Simulation summary

transition-state theory on rev-vdW-DF2//r2SCAN+rVV10 gives the reaction Mo(CO)5* + H2 → Mo(CO)5(H2) (which leaves the surface) on TiN(111), with a full layer of O in the places of the next N, and H on one O in three, carrying the product of Mo(CO)6 → Mo(CO)5* + CO (0.93 nm² cell, gas at 10 Pa) (remark: not checked against measurements; a structure isn't fully relaxed; the precursor's own reaction is doubtful) a log₁₀ of the net reaction rate per surface site (s⁻¹) at 150 °C, side reactions ignored of -5.2, a log₁₀ of the net reaction rate per surface site (s⁻¹) at 250 °C, side reactions ignored of -3.5, a log₁₀ of the net reaction rate per surface site (s⁻¹) at 350 °C, side reactions ignored of -2.3 and a log₁₀ of the net reaction rate per surface site (s⁻¹) at 450 °C, side reactions ignored of -1.4.
transition-state theory on r2SCAN+rVV10 gives the reaction O-H* + Ru(EtCp)(dmpd) → O-Ru(EtCp)* + Hdmpd (Ru(EtCp)(dmpd) = (2,4-dimethylpentadienyl)(ethylcyclopentadienyl)ruthenium) at a full inhibitor layer of (dimethylamino)trimethylsilane (bound by SiMe3(NMe2) + H* → SiC3H9* + C2H7N; 2.8 per nm²) on amorphous SiO2 with 4.1 OH per nm² (1.45 nm² cell, gas at 10 Pa) (remark: not checked against measurements; from a constrained structure, not a true saddle; one patch of a glass that a learned potential made; the slab has a lower form; with estimated vibrations) a log₁₀ of the net reaction rate per surface site (s⁻¹) at 150 °C, side reactions ignored of -27.4, a log₁₀ of the net reaction rate per surface site (s⁻¹) at 250 °C, side reactions ignored of -22.5 and a log₁₀ of the net reaction rate per surface site (s⁻¹) at 350 °C, side reactions ignored of -19.1.
transition-state theory on ωB97M-V//r2SCAN+rVV10 gives the reaction C3H9OSi* + H2O → C3H10OSi + OH* at a full inhibitor layer of methoxytrimethylsilane (bound by SiMe3(OMe) + H* → SiC3H9* + CH4O; 2.5 per nm²) on a-HfO2 (6.7 OH/nm²) (surface cell area 1.19 nm², p = 10 Pa) (remark: r2SCAN+rVV10 missed its lab check on layers' densities and losses; one patch of a glass that a learned potential made) a log₁₀ of the net reaction rate per surface site (s⁻¹) at 150 °C, side reactions ignored of -1.1, a log₁₀ of the net reaction rate per surface site (s⁻¹) at 250 °C, side reactions ignored of -0.8, a log₁₀ of the net reaction rate per surface site (s⁻¹) at 350 °C, side reactions ignored of -0.6 and a log₁₀ of the net reaction rate per surface site (s⁻¹) at 450 °C, side reactions ignored of -0.5.
transition-state theory on HSE06-D3(BJ)//r2SCAN+rVV10 gives the reaction O-[C4H12NSi]* + Mo(NMe2)4 → O-Mo(NMe2)3* + [C4H12NSi]NMe2 (Mo(NMe2)4 = tetrakis(dimethylamido)molybdenum) at a full inhibitor layer of bis(dimethylamino)dimethylsilane (bound by SiMe2(NMe2)2 + H* → SiC4H12N* + C2H7N; 1.8 per nm²) on a-Al2O3 (7.2 OH/nm²) (surface cell area 1.11 nm², p = 10 Pa) (remark: not checked against measurements; an unconfirmed saddle; its electronic state is in doubt; one patch of a glass that a learned potential made; the slab has a lower form; with estimated vibrations) a log₁₀ of the net reaction rate per surface site (s⁻¹) at 150 °C, side reactions ignored of -32.1, a log₁₀ of the net reaction rate per surface site (s⁻¹) at 250 °C, side reactions ignored of -27.0 and a log₁₀ of the net reaction rate per surface site (s⁻¹) at 350 °C, side reactions ignored of -23.5.
transition-state theory on rev-vdW-DF2//r2SCAN+rVV10 predicts that the reaction N-H* + Hf(OtBu)4 → N-Hf(OtBu)3* + tBuOH (Hf(OtBu)4 = tetrakis(tert-butoxo)hafnium) on amorphous Si3N4 with 4.3×10¹⁴ cm⁻² NH2 and 4.3×10¹⁴ cm⁻² NH (surface cell area 2.33 nm², p = 10 Pa) (remark: this method missed its lab check on sticking probabilities; its edge-sharing tetrahedra may be unusually reactive; one patch of a glass that a learned potential made; the slab has a lower form) has a log₁₀ of the net reaction rate per surface site (s⁻¹) at 150 °C, side reactions ignored of 1.0, a log₁₀ of the net reaction rate per surface site (s⁻¹) at 250 °C, side reactions ignored of -0.6, a log₁₀ of the net reaction rate per surface site (s⁻¹) at 350 °C, side reactions ignored of -1.6 and a log₁₀ of the net reaction rate per surface site (s⁻¹) at 450 °C, side reactions ignored of -2.3.
transition-state theory on r2SCAN+rVV10 gives the reaction MoO2Cl2 → MoO2Cl2* (between the inhibitors) at a full inhibitor layer of ethanethiol (bound by EtSH → C2H5S* + ½ H2; 5.9 per nm²), less one molecule per cell, on pristine Mo(110) (surface cell area 1.54 nm², p = 10 Pa) (remark: not checked against measurements; from a constrained structure, not a true saddle; the adsorbed precursor is ionized, so this holds only at about one per cell; the top may be a constrained point on the way into the layer; with estimated vibrations) a log₁₀ of the net reaction rate per surface site (s⁻¹) at 250 °C, side reactions ignored of 4.2, a log₁₀ of the net reaction rate per surface site (s⁻¹) at 400 °C, side reactions ignored of 4.2 and a log₁₀ of the net reaction rate per surface site (s⁻¹) at 550 °C, side reactions ignored of 4.1.
transition-state theory on optB88-vdW//r2SCAN+rVV10 predicts that the reaction Hf(NMe2)4 → C8H23HfN4* + H* (by C-H scission; Hf(NMe2)4 = tetrakis(dimethylamido)hafnium) at a full inhibitor layer of pyridine (bound by pyridine → C5H4N* + ½ H2; 4.7 per nm²) on pristine W(110) (surface cell area 1.48 nm², p = 10 Pa) (remark: not checked against measurements; assumes that the H is carried off; the inhibitors move aside, over an unknown barrier; with estimated vibrations) has a log₁₀ of the net reaction rate per surface site (s⁻¹) at 150 °C, side reactions ignored of -23.8, a log₁₀ of the net reaction rate per surface site (s⁻¹) at 250 °C, side reactions ignored of -20.5 and a log₁₀ of the net reaction rate per surface site (s⁻¹) at 350 °C, side reactions ignored of -18.3.
transition-state theory on HSE06-D3(BJ)//r2SCAN+rVV10 gives the reaction O-H* + HfCl4 → O-HfCl3* + HCl at a full inhibitor layer of acetic acid (bound by AcOH + OH* → C2H3O2* + H2O; 4.1 per nm²), less one molecule per cell, on a-TiO2 (4.1 OH/nm²) (surface cell area 1.46 nm², p = 10 Pa) (remark: not checked against measurements; one patch of a glass that a learned potential made; with estimated vibrations) a log₁₀ of the net reaction rate per surface site (s⁻¹) at 150 °C, side reactions ignored of 4.2, a log₁₀ of the net reaction rate per surface site (s⁻¹) at 250 °C, side reactions ignored of 4.1 and a log₁₀ of the net reaction rate per surface site (s⁻¹) at 350 °C, side reactions ignored of 4.1.